Calculated properties

## InGaO3 II, Y_In, site fraction 1/6
hybrid DFT (HSE06) results
substitution energy: -5.02 eV

## Cs3Y3Zn3BiSe8 in Cmcm, No. 63, distant dopant pair
PET-MAD-S 1.6 (machine-learned potential) results
remark: doubtful: the cell, or its vacuum, may be too small for this result
interaction energy of the pair (negative for attraction): -0.015 eV

## Sn2Ge2SSe7 in Pm, Ga substituting for Ge (next to 2 S and 4 Se), 1 in 4
vdW-DF2 results
substitution energy: -0.47 eV

## TaIrSi in Pnma, neutral Si vacancy, 24-atom cell
hybrid DFT (HSE06) results
density of states within about 0.4 eV of the Fermi level: 0.351 states/eV per atom

## intermetallic IrRh3, thin film exposing the (111) face, slab thickness of about 11 Å
hybrid DFT (HSE06) results
density of states within about 0.2 eV of the Fermi level: 0.993 states/eV per atom

## zirconium cobalt silicide (Zr2Co12Si7) in P-6, No. 174
DFT-LDA results
calculated gap between filled and empty levels: 0.000 eV

## calcium zinc germanide (CaZnGe) in P6_3/mmc, No. 194, (11-20) facet, 6.4 Å thin film
r2SCAN+rVV10 results
calculated band gap: 0.00 eV

## Zr2SSeTe2 in Pm, No. 6, ultrathin sheet, 1 ML
r2SCAN+D3(BJ) results
electron affinity: 4.91 eV

## intermetallic WCo5 in P-62m, No. 189, Ta_W, site fraction 1/6
DFT (PBEsol) results
substitution energy: -0.44 eV

## SrCu2B2O6 in I4/mcm, No. 140, neutral O_i, 44-atom supercell, referenced to the pure elements
DFT (r2SCAN) results
remark: not the ground state
formation energy: 0.91 eV

## Rh3PtAl4 in P4/mmm, neutral Pt vacancy, 32-atom cell, from the pure elements
DFT (r2SCAN) results
formation energy: 1.59 eV

## barium tin bismuth oxide (Ba3Sn2BiO9) in P-3m1, No. 164, neutral V_Ba (site 2 of 2), 30-atom supercell, referenced to the pure elements
MACE-MPA-0 (machine-learned potential) results
formation energy: 7.54 eV

## NaTaOCl4 in C2/m, No. 12
optB88-vdW results
volume: 22.3 Å³/atom

## (010)-oriented Ag2HgSiSe3Te surface in Cm, No. 8, 4.2 Å thin film
HISS+SOC results
calculated smallest direct gap: 2.828 eV

## In4Bi2SeS7 in Cm, No. 8
DFT (r2SCAN) results
density: 5.288 g/cm³
mean distance to the nearest neighbour: 2.638 Å
lattice constant a: 14.00 Å
lattice constant b: 7.976 Å
lattice constant c: 8.157 Å
β of the conventional cell: 125.5 °

## gadolinium niobium oxide (GdNbO4) in I4_1/amd, No. 141
N12-SX results
net magnetic moment: 1.17 μB/atom

## Ba2VPO7 in Cm, No. 8, neutral v_O (site 2 of 5), simulation box of 33 atoms
DFT (PBEsol) results
calculated widest gap near the Fermi level: 2.573 eV
calculated gap between filled and empty levels: 2.573 eV

## NiAg2Al4 in I4mm, (100) surface, 7.1 Å film
v2-sregTM results
remark: doubtful: the cells may differ in a second way, such as a distortion that only some of them made, so their differences needn't come from the stated change
work function: 4.29 eV

## CrCo2 in Cmcm, (001) surface, 5.9 Å film
MEAM (force field) results
surface energy: 1.81 J/m2

## Ta5Nb3Co in Imm2
DFT (r2SCAN) results
density of states within about 0.4 eV of the Fermi level: 0.944 states/eV per atom
energy of mixing from Ta8Co and Nb8Co in the I4/mmm structure: 4.914 meV/atom

## CdO, (10-10) film, about 13 Å thick, with S for the outermost O
TASK results
electron affinity: 5.34 eV

## AuCuSn2 in P-3m1, (10-10) surface, 3.7 Å film
HSEsol results
density of states within about 0.2 eV of the Fermi level: 0.466 states/eV per atom

## Si2C in I-4m2, No. 119, Ga_Si (next to 4 C), site fraction 1/20
hybrid DFT (HSE06) results
substitution energy: 0.24 eV

## Ag2HgSnSe2Te2 in Fmm2, No. 42
DFT (r2SCAN) results
density of states within about 0.4 eV of the Fermi level: 0.126 states/eV per atom

## rhodium silver selenide (Rh2AgSe4) in I4_1/amd, No. 141, Cl_Se, site fraction 1/16
DFT (r2SCAN) results
density of states within about 0.4 eV of the Fermi level: 0.449 states/eV per atom

## strontium gold phosphide (SrAuP) in Cmc2_1, No. 36
hybrid DFT (HSE06) results
calculated band gap: 0.63 eV

## L10 NiFe in P4/mmm, No. 123
DFT (r2SCAN) results
density of states within about 0.4 eV of the Fermi level: 0.627 states/eV per atom
spin polarisation near the Fermi level: -57.13 %
largest spin moment on one atom: 2.955 μB
measured: Fe0.5Ni0.5 (alloy, Fm-3m): ordered moment 2.54 μB (single crystal, for Fe, 300 K, disordered, neutron scattering)

## intermetallic Ti2MoAl, thin film exposing the (110) face, slab thickness of about 14 Å
HSEsol results
density of states within about 0.2 eV of the Fermi level: 0.681 states/eV per atom

## (11-20)-oriented V3PO7 surface in R3m, No. 160, 4.0 Å thin film
SevenNet-l3i5 (machine-learned potential) results
surface energy: 1.40 J/m2

## potassium tantalum lead oxide (K3Ta2PbO9) in P-3m1, No. 164, neutral V_K (site 1 of 2), simulation box of 30 atoms
DFT (r2SCAN) results
mean outward shift of the defect site's first shell of neighbours: 0.020 Å
largest shift of a host atom: 0.052 Å

## (10-10)-oriented intermetallic TiRh3 surface in P6_3/mmc, No. 194, 9.4 Å thin film
DFT (r2SCAN) results
surface energy: 2.46 J/m2

## (100)-oriented In4GaAs4Sb surface in I-4m2, No. 119, 8.6 Å thin film
mBEEF results
remark: doubtful: it includes the strain energy of another functional's geometry
surface energy: 0.47 J/m2